## LiTlPo (Pnma)
r2SCAN+rVV10 results
shear modulus: 12 GPa
Young's modulus: 30.9 GPa

## CoBr3 (Cmc21)
r2SCAN results
volume: 32.5 Å³ per atom